First-principles data

[DFT-r2SCAN] KNaPd in Pnma: density = 3.24 g/cm³, energy above competing phases = 137 meV/atom, cohesive energy = 1.96 eV/atom
[r2SCAN+rVV10] CsCd2Sb2 in I4/mmm: density = 5.91 g/cm³, energy above competing phases = 27 meV/atom, cohesive energy = 2.15 eV/atom, states at Fermi level = 0.33 per eV per atom
[DFT-r2SCAN] CaFe2Se4 in C2/c: volume = 26.6 Å³ per atom
[r2SCAN+rVV10] Hf2TaO6Br in Cmcm: magnetic moment = 0.00 μB per atom
[DFT-r2SCAN] TmGaO3 in P63/mmc (remark: 4f moments left out): magnetic moment = 0.00 μB per atom
[r2SCAN+rVV10] KAgHgS2 in I-4m2: magnetic moment = 0.00 μB per atom
[DFT-r2SCAN] Zr3Sn in P63/mmc: formation energy = -0.39 eV per atom
[DFT-r2SCAN] Tl2Sn2S3 in C2/c: density = 6.14 g/cm³, energy above competing phases = -14 meV/atom, cohesive energy = 3.27 eV/atom; vs measured: Tl2Sn2S3 (monoclinic): density = 6.54 g/cm³